With HSE06 on r²SCAN+rVV10 geometries, we obtain for layered hexagonal GaN co-doped with 16.7 cat% Mg and 16.7 cat% Zr, held flat (lattice-matched in plane to wurtzite (0001), biaxially strained by -2%, one SQS supercell (Ga<sub>32</sub>Mg<sub>8</sub>Zr<sub>8</sub>N<sub>48</sub>)) (remark: not checked against measurements) a valence-band edge referenced to that of the wurtzite film, with anion-site alignment of 0.35 eV and an E<sub>CBM</sub> − E<sub>CBM</sub>(wurtzite film), aligned at the anions of 0.14 eV. Calculations on layered hexagonal (held flat) AlN with Mg on 16.7% of the cation sites and Hf on 16.7% of the cation sites (clamped to the wurtzite phase's (0001) plane at +2% biaxial strain, one quasi-random Al32Mg8Hf8N48 cell) with HSE06 on r²SCAN+rVV10 geometries (remark: not checked against measurements) yield a valence-band edge referenced to that of the wurtzite film, with anion-site alignment of 0.68 eV and an E<sub>CBM</sub> − E<sub>CBM</sub>(wurtzite film), aligned at the anions of -0.63 eV.